Within r2SCAN+rVV10, a loss peak (mostly the antisymmetric deformation of CH3 bonded to N) in the infrared difference spectrum (after less before, reacting groups only, field normal to the surface, 20 cm-1 line width) of the step O-H* + (O)2Hf(C5H5)(NMe2)* → (O)3Hf(C5H5)* + HNMe2 (earlier: HfCp(NMe2)3 binds at O-H and loses NMe2 as HNMe2, then the grafted group loses NMe2 as HNMe2 to another O-H) on OH-terminated amorphous SiO2 (4.1 OH nm⁻²) (1.5 nm² cell) (remark: not checked against measurements; one small patch, and a learned potential made the glass; the product may have lower forms) is found to have an integrated IR intensity of a single line as high as the loss peak, per cell of 13 km/mol.
Within r2SCAN, an O atom (neighbours Ga at 1.84 Å (which has 4 O), Ga at 1.90 Å (5 O), Ga at 2.01 Å (5 O)) in amorphous Ga2O3 (defect-free, quenched sample 7) (remark: not checked against measurements; a learned potential made the glass) is found to have an initial-state ΔBE(O 1s) vs. the O mean in the defect-free film of -0.67 eV.
Within PBE0-D3(BJ)/SMD//B3LYP-D4, aqueous Si-N bond scission in SiF3-NHSiH3 (a cluster representing silicon nitride) by H3PO4 in the presence of H3O⁺ (3 further explicit waters, etchant at 1 mol/L, its parts already together, associative path) (remark: this method missed its lab check) is found to have a relative Gibbs energy of the pre-reactive complex (25 °C, separated reactants as zero) of 38.5 kJ mol⁻¹, a free energy of intermediate 1 (adduct) at 25 °C with respect to the separated reactants of 25.2 kJ mol⁻¹, a relative free energy of the second transition structure (H transfer) at 25 °C, with the sum of the isolated reactants set to zero of 35.2 kJ mol⁻¹, a Gibbs free energy of the second intermediate (adduct) relative to the separated reactants at 25 °C of -5.4 kJ mol⁻¹, a third transition-state free energy at 25 °C for silicon–oxygen bond formation with hydrogen transfer, referenced to infinitely separated reactants of 9.2 kJ mol⁻¹ and a ΔG(separated reactants → adduct IM3) at 25 °C of -24.7 kJ mol⁻¹.
Within harmonic transition-state theory on RPBE//rev-vdW-DF2, the reaction Ir(CH2CHCHCH2)(Cp)* → Ir(CH2CHCHCH2)* + (Cp)* on Ir(111) precovered with 5.6 CO per nm² (1.61 nm² cell) (remark: any barrier to entering the layer is left out; the saddle is mainly another motion than the bond's breaking; may be too fast, as any rise to the separated fragments isn't counted) is found to have a log10 of the reactive sticking probability at 300 °C, assuming no blocking by the layer of -27.0.
HCl-adsorbed AlN(10-10) (surface density 9.7 HCl nm⁻², no preadsorbed species) (0.93 nm² cell) was studied in r2SCAN+rVV10 (remark: a rebuilt layer, which a real surface needn't reach; from a provisional projection), where its mean ICOHP in the starting surface of the aluminum–nitrogen back bonds that remain intact, surface Al subsequently bonded to 1 added Cl equals -6.41 eV and its bond-averaged ICOHP for intact back bonds from surface Al with 1 added Cl to neighboring N, after modification equals -5.37 eV.
Within r2SCAN+rVV10//rev-vdW-DF2, an adlayer of cod on Al/Cu-terminated η2-CuAl(001) (axes b < c < a) (1.23 nm² cell, cod: 1,5-cyclooctadiene) (remark: not checked against measurements; a forced packing, past saturation) is found to have an average E_ads at 4.1 adsorbates/nm², negative for exothermic adsorption of -0.34 eV.
A substitutional Se impurity at the As site (SeAs) in zinc-blende aluminium arsenide (in its lowest form at each charge) was studied in HSE06 (remark: not checked against measurements), where its principal value of the isotropic elastic dipole tensor, P, for q = +1 and EF = E_VBM (positive = expansive) equals 0.4 eV.
An O atom (bonded to 2 Si at 1.63 to 1.98 Å and 1 Hf at 2.16 Å; 2.5 Å from the defect's centre; 0.7 Å into the amorphous SiO2 from the interface) at interstitial H (charge -1; 3.1 Å into the amorphous SiO2 from the interface) in a stack of monoclinic HfO2(001) on amorphous SiO2 was studied in PBEsol ΔSCF on HSE06 geometries (remark: atoms' shifts narrowly missed their lab check; one small model of the interface), where its O 1s core-level shift relative to the same atom in the defect-free structure equals 0.47 eV, its initial-state contribution to the O 1s core-level shift relative to the same atom without the defect equals 0.40 eV and its core-hole screening contribution to the O 1s shift with respect to the same atom in the absence of the defect equals 0.07 eV.
a polar tetragonal (P4mm) PbZr0.5Ti0.5O3(001) slab between the (001) faces of two short-circuited gold electrodes (17 cation planes thick, ending in PbO, ordered alloy, fcc Au strained to fit the film, abrupt single-domain model) was studied in TASK on r2SCAN+rVV10 geometries (remark: the same calculation in r2SCAN+rVV10 missed its lab check; includes any change in the interface's bonding), where its ferroelectric modulation of the electron barrier height (polarisation away from minus towards the electrode) equals 1.36 eV.
Within r2SCAN, a Ga atom (bonded to 4 O; 3.76 Å from the defect) at two interstitial H from a split H2 (charge 0; as one H on metal and a hydroxyl; the metals nearest to either H are Zn at 1.6 Å, Zn at 1.9 Å, Ga at 2.3 Å, Zn at 2.5 Å and In at 2.7 Å) in amorphous In-Ga-Zn oxide (In:Ga:Zn = 3:1:2) (remark: not checked against measurements; a learned potential made the glass; includes a lasting rearrangement of the glass; with the core hole its sign may differ) is found to have an initial-state ΔBE(Ga 1s) vs. the Ga mean in the defect-free film of -0.03 eV and a defect-induced initial-state shift in the Ga 1s binding energy of the same atom of -0.02 eV.
Within HSE06, a pair made of a substitutional O impurity at the P site and a substitutional S impurity at the P site (OP–SP) in 3C-gallium(III) phosphide (charge +1, spin 1/2, about Cs symmetry, nucleus: S with 4 Ga at 2.42 to 2.46 Å, part of the defect, 2.46 Å from the atom with the most spin) (remark: this charge is never the stable one) is found to have a ³³S nuclear quadrupole coupling constant of 2.12 MHz, an asymmetry parameter η of 0.52, an integrated spin magnetization in the atom's Voronoi volume of 0.058 electrons, a s-orbital spin population in the atom's PAW sphere of 0.005 electrons, a spin-up minus spin-down p occupation in the atom's PAW sphere of 0.024 electrons and an integrated d spin density inside the atomic PAW sphere of 0.003 electrons.
A substitutional Sr impurity at the Zr site (SrZr) in monoclinic zirconium oxide (net spin 2 μB at charge +2 and 1 μB at charge +1, in a metastable form at charge +1) was studied in HISS (remark: the same atoms are lower as another defect; the host itself traps this carrier about as well; this method missed its lab check), where its (+2/+1) CTL above the VBM equals 0.91 eV and its (+2/+1) CTL below the CBM equals 5.23 eV.
An H atom (neighbours Ga at 1.63 Å (which has 3 O), Zn at 1.90 Å (3 O); nearest O at 2.84 and 2.92 Å) at an O vacancy holding one H (charge +1; as H on metal; the missing O was bonded to 1 Ga and 2 Zn; nearest metals Ga at 1.7 Å, Zn at 2.0 Å, Zn at 2.2 Å, Zn at 2.9 Å and Zn at 3.8 Å) in non-crystalline Ga-Zn oxide of metal composition Ga:Zn = 1:1 was studied in r2SCAN (remark: such values missed their lab check, which had only other elements; a learned potential made the glass), where its ²H quadrupole coupling constant C_Q equals 0.066 MHz and its electric field gradient asymmetry parameter equals 0.31.
Within r2SCAN+rVV10, the 8-cation-layer free-standing (100) slab of NaCl-type ZnO (Fm-3m) (2×2 cell, with 4 H2O taken up on each face per 36 Å² cell) (remark: not checked against measurements) is found to have a mean QTAIM charge of the cations in cation plane 1 from the surface (top and bottom averaged) of 1.34 e, a mean QTAIM charge of the cations in cation plane 2 from the surface (top and bottom averaged) of 1.32 e, a mean QTAIM charge of the cations in cation plane 3 from the surface (top and bottom averaged) of 1.32 e and a mean QTAIM charge of the cations in cation plane 4 from the surface (top and bottom averaged) of 1.32 e.
Within optB88-vdW//rev-vdW-DF2, the reaction CH3CHCH2* → CH3CHCH* + H* on Si/Ti-terminated Ti5Si3(0001) (remark: the same calculation in rev-vdW-DF2 missed its lab check; the program warned about an electronic state) is found to have an activation barrier relative to the adsorbed reactant of 0.78 eV and an Ea,app (from the gas-phase reactant) of -1.03 eV.
Within transition-state theory on rev-vdW-DF2//r2SCAN+rVV10, the reaction N-SiH2Me* + NH3 → N-SiHMe(NH2)* + H2 (co-reactant's ligand exchange; following N-H* + SiH3Me → N-SiH2Me* + H2; the grafted Si is bonded to one NH of the surface) on β-Si3N4(0001) slab with 6.0 NH2 and 6.0 NH surface sites per nm² (1.50 nm² cell) (remark: r2SCAN+rVV10 missed its lab check on barriers) is found to have a lg(r/s⁻¹) per vacant site for reaction from the gas phase at 100 °C and 1 Torr of -15.6, a lg(r/s⁻¹) per vacant site for reaction from the gas phase at 200 °C and 1 Torr of -12.0, a lg(r/s⁻¹) per vacant site for reaction from the gas phase at 300 °C and 1 Torr of -9.7, a lg(r/s⁻¹) per vacant site for reaction from the gas phase at 400 °C and 1 Torr of -8.0, a log10 of the first-order rate constant in s⁻¹ for barrier crossing from the adsorbed state at 100 °C of -8.1 and a log10 of the first-order rate constant in s⁻¹ for barrier crossing from the adsorbed state at 200 °C of -4.0.
Within DD-PBE0 on r2SCAN geometries, Ni interstitial in a-Zn2SiO4 (charge +1, Fermi level at mid-gap, mean over cells' lowest sites) (remark: not checked against measurements; a learned potential made the glass) is found to have a dissolution energy with respect to a free Ni atom of -3.60 eV.
Al(CH3)3Br* → Al(CH3)3* + Br* on D0₂₃-ZrAl3(110), Al-terminated was studied in optB88-vdW//rev-vdW-DF2 (remark: the same calculation in rev-vdW-DF2 missed its lab check; only an estimate, as no saddle converged), where its activation barrier relative to the adsorbed reactant equals 0.09 eV.
Within PBEsol on r2SCAN geometries, the recoil ejection of Pt from the surface of clean Pt(100) surface (kick along the outward normal to the Pt atom, which has 8 Pt-Pt bonds to the surface and is outermost, 1.23 nm² cell at 0 K) (remark: the same calculation in r2SCAN missed its lab check on differences between elements' cohesive energies) is found to have a frozen-geometry removal energy E_rem of neutral Pt of 7.46 eV.
Within r2SCAN on r2SCAN+rVV10 geometries, intact adsorbed iPrOH on buckled-dimer Si0.5Ge0.5(100)p(2×2) surface without adsorbates (coverage 0.82 per nm²) (remark: one random arrangement of the alloy) is found to have a vacuum-level shift upon adsorption (vs. the adsorbate-free surface) of -0.77 eV.
gaseous BFCl2 (name: dichlorofluoroborane) was studied in G0W0@ωB97X-D3(BJ)//ωB97X-D3(BJ), where its negative of the energy of occupied level 7 relative to vacuum, counted from the highest, degenerate levels grouped equals 17.4 eV, its negative of the energy of occupied level 8 relative to vacuum, counted from the highest, degenerate levels grouped equals 17.8 eV and its negative of the energy of occupied level 9 relative to vacuum, counted from the highest, degenerate levels grouped equals 20.0 eV.
An O atom (bonded to 1 Ga and 2 Zn at 1.80 to 1.92 Å) in a-InGaZnO (In:Ga:Zn = 1:3:6) (defect-free, quenched sample 6) was studied in r2SCAN with semicore states (remark: such values missed their lab check; a learned potential made the glass), where its ¹⁷O quadrupole coupling C_Q (eQV_zz/h) equals 5.16 MHz.
Within r2SCAN+rVV10, an isolated Ni atom adsorbed at the B-type ledge of Rh(111) (triangular microfacet geometry) (remark: the slab's magnetism may be an artefact) is found to have an energy at the lower step edge relative to the terrace of -0.749 eV.
the aqueous reaction in which ClO⁻ oxidizes the silicon–silicon bond of Si(OH)F-Si on an edge of the hydrogen-capped ten-silicon cage representing the silicon (100) face (3 further explicit waters, etchant at 1 mol/L, multistep oxidation) was studied in PBE0-D3(BJ)/SMD//B3LYP-D4 (remark: this method missed its lab check; the change with temperature is unreliable; rough, as its top isn't a saddle; only the oxidant's O transfer was searched, and its Cl transfer may be much faster), where its log10 of the per-bond transition state theory rate in s⁻¹ at 80 °C in 1 M etchant equals 6.0.
Within r2SCAN+rVV10, a surface Ru atom (bonded to 9 Ru, and to N of the adsorbate; 0.1 Å above the adsorbate-free surface's top heavy atom) beside intact adsorbed Zr(NEtMe)4 on clean Ru(0001) surface (coverage 0.63 per nm²) is found to have a Ru-Ru bond length (min) of 2.65 angstrom, a longest Ru-Ru bond distance of 2.88 angstrom and a surface–adsorbate Ru–N bond length of 2.22 angstrom.
Within r2SCAN, interstitial H at the core of the 30° Shockley partial dislocation with Sb core atoms in cubic GaSb (gallium(III) antimonide) (space group F-43m) (Burgers vector 1/6⟨112⟩, line along ⟨110⟩, glide plane (111), core structure: glide set, with its core atoms paired along the line, one defect per 17.3 Å of line) (remark: not checked against measurements) is found to have a Fermi level above the bulk VBM at which the defect in the bulk changes between charge states +1 and -1 of 0.31 eV.
Within harmonic transition-state theory on optB88-vdW//rev-vdW-DF2, CHC(O)CHCC(a) → CHCCHCC(a) + O(a) on RuAl(110)-Al/Ru (remark: the same calculation in rev-vdW-DF2 missed its lab check on barriers) is found to have a log10(kf/s⁻¹) at 200 °C of 6.8, a log10(kf/s⁻¹) at 300 °C of 7.9, a log10(kf/s⁻¹) at 400 °C of 8.8 and a log₁₀(k_−1/s⁻¹), reverse step, per site with θ = 1 for each reacting adsorbate, T = 300 °C of -1.1.
SiH3SiH2 adsorbed on Si-terminated IrSi(011) (axes b < a < c) precovered with 7.6 Si per nm² (1.57 nm² cell) was studied in RPBE//rev-vdW-DF2 (remark: the same calculation in rev-vdW-DF2 missed its lab check on clean surfaces), where its ΔEf [SiH4(g)/H2(g) reference] equals -0.19 eV.
Within PBEsol, the band of the bend of OH bonded to Ti (mixed with the Ti-O stretch of OH bonded to Ti; the 2nd highest in wavenumber of 4 such; 2 modes per cell) on hydroxylated anatase TiO2(001), with 4.7 terminal OH per nm² (1.3 nm² cell) (remark: such values missed their lab check in r2SCAN+rVV10; the real surface's full reconstruction is left out) is found to have a mean harmonic wavenumber weighted by IR intensity of 934 cm-1.
Within rev-vdW-DF2 on r2SCAN+rVV10 geometries, one He atom in amorphous Y2O3 (at one cell's lowest site, centred 2.43 Å from the nearest atom of the undisturbed glass, closest contact He to Y 2.46 Å) (remark: not checked against measurements; a learned potential made the glass) is found to have a gas insertion energy E_ins (w.r.t. the free gas, negative for binding) of 0.18 eV.
A pair made of a substitutional Mg impurity at the Si site and antisite Si on the C sublattice (MgSi–SiC) in 4H-carborundum (on the hexagonal site of Si and the quasi-cubic site of C, net spin 2 μB at charge +2 and 1 μB at charge +1, in a metastable form at charge +2) was studied in DD-r2SCAN (remark: it has rearranged away from the named sites; one charge is never the lowest (negative U); such values missed their lab check), where its full width at half maximum of the emission band at 0 K for electron capture at charge +2 equals 0.41 eV.
Within rev-vdW-DF2, B diffusion toward the bulk at the Si-terminated PtSi(011) surface (axes b < a < c, 1.3 B atoms/nm², from its most stable site up to 2.37 Å deep to that 2.37 to 4.73 Å deep) (remark: not checked against measurements; a host atom moved far off its site) is found to have an overall classical barrier height (ZPE excluded) of 1.30 eV, a shift in activation energy due to zero-point vibrations of -0.02 eV and an attempt frequency at 300 °C of 7.8e+12 s⁻¹.